Computed values

Mo2WTa2Si3 (C2/c, No. 15), Mo_Si^{×} (next to 4 Mo, 2 Si and 4 Ta), 32-atom cell, from the pure elements
functional: PET-MAD-S 1.6 (machine-learned potential)
defect formation energy: 2.61 eV

SrAu3Ag2 (P6/mmm), neutral Ag-on-Au antisite, 36-atom cell, from the pure elements
functional: HSE06
remark: doubtful: it includes the strain energy of another functional's geometry
defect formation energy: 0.30 eV

CrTa2B6 (P6/mmm, No. 191), V_Cr^{×}, 36-atom cell, from the pure elements
functional: r²SCAN
remark: doubtful
defect formation energy: 0.89 eV

NiKFr2F6 (I4/mmm, No. 139), H_i^{×}, 30-atom cell, from the pure elements
functional: r²SCAN
remark: doubtful: it includes the strain energy of another functional's geometry
defect formation energy: 2.90 eV

Cr5MgS8 (I-4m2, No. 119), V_Cr^{×} (6-fold site), 28-atom cell, from the pure elements
functional: r²SCAN
defect formation energy: 4.08 eV

V4Ti3Zr3Si6 (Amm2, No. 38), neutral native vanadium interstitial, 32-atom cell, from the pure elements
functional: PBEsol
defect formation energy: 2.16 eV

Al4PAsSb2 (R3m, No. 160), Al_Sb^{×} (site 2 of 2), 32-atom cell, from the pure elements
functional: SevenNet-0 (machine-learned potential)
defect formation energy: 1.38 eV

Al10MgO16 (R3m, No. 160), V_O^{×} (site 4 of 8), 27-atom cell, from the pure elements
functional: MACE-MPA-0 (machine-learned potential)
defect formation energy: 7.73 eV

Pb3Zr5Se (P63/mcm, No. 193), V_Se^{×}, 36-atom cell, from the pure elements
functional: PBEsol
defect formation energy: 1.99 eV

MoWSTe3 (P3m1, No. 156), S_Te^{×} (site 6 of 6), 48-atom cell, from the pure elements
functional: HSE06
remark: doubtful: it includes the strain energy of another functional's geometry
defect formation energy: -0.93 eV

AgCuSbS4 (Imma), neutral Sb-on-Cu antisite, 28-atom cell, from the pure elements
functional: r²SCAN
defect formation energy: 0.43 eV

Al4N2PAs (P3m1), neutral N vacancy (site 2 of 2), 32-atom cell, from the pure elements
functional: PBEsol+D3(BJ)+SOC
remark: doubtful: it includes the strain energy of another functional's geometry
defect formation energy: 3.56 eV